Simulation summary

formula  symmetry  system  theory  VBM depth below vacuum [eV]
AgCaF3  Pnma  (010) surface, AgF-terminated, with F beneath, from the bulk band edges  HSE06  7.49